crystal & system & functional & remark & result \\
\hline
O at the Σ5 (210)[001] symmetric tilt grain boundary in fcc Cu & interstitial, 1.17 solute atoms per nm² & PBEsol + Landauer transport & the same calculation in r2SCAN missed its lab check on pure metals' clean boundaries & solute contribution to the specific grain boundary resistance 0.126 fΩ m²; RA product 0.265 fΩ m²; mean reflection coefficient for electrons 23.5 %; area-normalized Landauer conductance 0.8867 ×10¹⁵ S/m² \\
N at the Σ5 (310)[001] symmetric tilt grain boundary in fcc Ir & interstitial, 4.28 solute atoms per nm² & PBEsol + spin-orbit coupling + Landauer transport & the same calculation in r2SCAN missed its lab check on pure metals' clean boundaries; the solute changed the boundary's structure; the functionals differ widely on the added resistance; may not be converged & solute contribution to the specific grain boundary resistance -0.056 fΩ m²; RA product 0.770 fΩ m²; mean reflection coefficient for electrons 60.0 %; area-normalized Landauer conductance 0.7794 ×10¹⁵ S/m² \\
C at the Σ7 (21$\bar{3}$0)[0001] STGB of Ru (hcp) & interstitial, 3.28 solute atoms per nm² & PBEsol + Landauer transport & the same calculation in r2SCAN missed its lab check on pure metals' clean boundaries; may not be converged & solute contribution to the specific grain boundary resistance 0.108 fΩ m²; RA product 0.687 fΩ m²; mean reflection coefficient for electrons 50.0 %; area-normalized Landauer conductance 0.7279 ×10¹⁵ S/m² \\
P-decorated Σ3 (111)[1$\bar{1}$0] STGB of BCC W & interstitial, 5.75 solute atoms per nm² & PBEsol + Landauer transport & the same calculation in r2SCAN missed its lab check on pure metals' clean boundaries; the solute changed the boundary's structure; the functionals differ widely on the added resistance; may not be converged & solute contribution to the specific grain boundary resistance 0.15 fΩ m²; RA product 1.56 fΩ m²; mean reflection coefficient for electrons 59.2 %; area-normalized Landauer conductance 0.3794 ×10¹⁵ S/m² \\
S in place of Si at the (131) twin boundary in C54-phase TiSi$_2$ & 1.37 solute atoms per nm², with a the shortest axis and c the longest & r2SCAN + Landauer transport & this method missed its lab check on pure metals' clean boundaries; may not be converged & solute contribution to the specific grain boundary resistance 0.22 fΩ m²; RA product 2.16 fΩ m²; mean reflection coefficient for electrons 57.4 %; area-normalized Landauer conductance 0.2659 ×10¹⁵ S/m² \\
Ru at the Σ11 (113)[1$\bar{1}$0] symmetric tilt grain boundary in fcc Rh & substituting for Rh, 2.78 solute atoms per nm² & r2SCAN + Landauer transport & this method missed its lab check on pure metals' clean boundaries; the solute hardly binds there; the solute's site lies off the boundary plane; may not be converged & solute contribution to the specific grain boundary resistance 0.029 fΩ m²; RA product 0.224 fΩ m²; mean reflection coefficient for electrons 34.5 %; area-normalized Landauer conductance 1.545 ×10¹⁵ S/m² \\
P substituting for Al at the (211) twin boundary in θ-CuAl2 & 1.36 solute atoms per nm² & PBEsol + Landauer transport & the same calculation in r2SCAN missed its lab check on pure metals' clean boundaries; may include another fault beside the boundary; may not be converged & solute contribution to the specific grain boundary resistance 0.124 fΩ m²; RA product 0.991 fΩ m²; mean reflection coefficient for electrons 49.4 %; area-normalized Landauer conductance 0.4990 ×10¹⁵ S/m² \\
Mn-for-Si substitution at the (110) twin boundary of MnP-structure NiSi & 2.94 solute atoms per nm² & LDA + Landauer transport & the same calculation in r2SCAN missed its lab check on pure metals' clean boundaries; what a magnetic solute adds depends strongly on the functional; may not be converged & solute contribution to the specific grain boundary resistance 0.46 fΩ m²; RA product 1.60 fΩ m²; mean reflection coefficient for electrons 49.8 %; area-normalized Landauer conductance 0.3107 ×10¹⁵ S/m² \\
Si-decorated Σ3 (112)[1$\bar{1}$0] coherent twin boundary of bcc Mo & substituting for Mo, 1.37 solute atoms per nm² & PBEsol + Landauer transport & the same calculation in r2SCAN missed its lab check on pure metals' clean boundaries; may not be converged & solute contribution to the specific grain boundary resistance 0.072 fΩ m²; RA product 0.720 fΩ m²; mean reflection coefficient for electrons 47.2 %; area-normalized Landauer conductance 0.6552 ×10¹⁵ S/m² \\
aluminum in place of ruthenium at an asymmetric 52.2° Σ75 (3 $\bar{4}$ 0)/(2 $\bar{1}$1 10) grain boundary in RuAl with the CsCl structure & lowest arrangement found, 1.5 antisite atoms per nm² & r2SCAN + Landauer transport & this method missed its lab check on pure metals' clean boundaries; includes any change in the boundary's own structure & solute contribution to the specific grain boundary resistance 0.191 fΩ m² \\
nickel in place of aluminum at an asymmetric 52.2° Σ75 (3 $\bar{4}$ 0)/(2 $\bar{1}$1 10) grain boundary in NiAl with the CsCl structure & lowest arrangement found, 1.63 antisite atoms per nm² & PBEsol + Landauer transport & the same calculation in r2SCAN missed its lab check on pure metals' clean boundaries; includes any change in the boundary's own structure; may depend on the cell's size; may not be converged & solute contribution to the specific grain boundary resistance 0.023 fΩ m² \\
interstitially C-doped Σ5 (310)[001] STGB in Al$_3$Sc (AuCu3 type) & 0.95 solute atoms per nm² & PBEsol + Landauer transport & the same calculation in r2SCAN missed its lab check on pure metals' clean boundaries; may not be converged & solute contribution to the specific grain boundary resistance 0.17 fΩ m²; RA product 1.92 fΩ m²; mean reflection coefficient for electrons 52.8 %; area-normalized Landauer conductance 0.2743 ×10¹⁵ S/m² \\
interstitial N at the (112)[1-10] symmetric tilt grain boundary in C11b MoSi2 & 1.22 solute atoms per nm² & LAK + Landauer transport & the same calculation in r2SCAN missed its lab check on pure metals' clean boundaries; may not be converged; sensitive to the cell, as the crystal has few channels & solute contribution to the specific grain boundary resistance 22.5 fΩ m²; RA product 38.9 fΩ m²; mean reflection coefficient for electrons 81.9 %; area-normalized Landauer conductance 0.02107 ×10¹⁵ S/m² \\
fcc Al Σ3(112)[1$\bar{1}$0] symmetric tilt GB with Ti solute & substituting for Al, 2.56 solute atoms per nm² & r2SCAN + Landauer transport & this method missed its lab check on pure metals' clean boundaries; the solute changed the boundary's structure; may not be converged & solute contribution to the specific grain boundary resistance 0.291 fΩ m²; RA product 0.630 fΩ m²; mean reflection coefficient for electrons 47.1 %; area-normalized Landauer conductance 0.7480 ×10¹⁵ S/m² \\